Compound & Space group & System & Theory & Remark & Result \\
\hline
a-Si$_3$N$_4$ with 4.3 NH$_2$/nm² and 4.3 NH/nm² & - & reaction Mo(CO)6 → Mo(CO)5* + CO at a full inhibitor layer of HCOOH (bound by HCOOH + NH2* → CHO2* + NH3; 4.3 per nm²), less one molecule per cell,, 1.16 nm² supercell, gas pressure 10 Pa & transition-state theory on r2SCAN+rVV10 & not checked against measurements; its edge-sharing tetrahedra may be unusually reactive; one patch of a glass that a learned potential made; the slab has a lower form; with estimated vibrations & log10(r$_{net}$ / s⁻¹) per site at 150 °C, competing reactions neglected -9.1; log10(r$_{net}$ / s⁻¹) per site at 250 °C, competing reactions neglected -7.4; log10(r$_{net}$ / s⁻¹) per site at 350 °C, competing reactions neglected -6.1 \\
amorphous SiO$_2$ surface with an OH density of 4.1 nm⁻² & - & reaction O-H* + Ru(PhEt)(Et-chd) → O-Ru(PhEt)(Et-chd·H)* (Ru(PhEt)(Et-chd) = (1-ethyl-1,4-cyclohexadiene)(ethylbenzene)ruthenium), simulation cell cross-section 1.45 nm² & HSE06-D3(BJ)//r2SCAN+rVV10 & r2SCAN+rVV10 missed its lab check on barriers; a higher saddle may lie on the way; a lower path may exist; an approximate top, which may be no true saddle; one patch of a glass that a learned potential made; the adsorbed and transition states count from slightly different forms of the surface; the slab has a lower form & E$_a$ from the adsorbed state 0.54 eV \\
amorphous multicomponent oxide with In, Ga and Zn cations in a mole ratio of 2:1:1 & - & O atom (bonded to 2 In, 1 Ga and 1 Zn at 1.91 to 2.17 Å), pristine structure from quench run 2 & r2SCAN with semicore states & such values missed their lab check; a learned potential made the glass & ¹⁷O C_Q -3.16 MHz \\
ZnInGaO4 & R3m & interstitial Mn, in the growth that favours it most, with chemical potentials relative to the elements of -0.93 eV for Mn & r2SCAN with HSE06 band edges & a lower state may be missing; not checked against measurements & formation energy (charge +2, Fermi level at VBM) -3.02 eV \\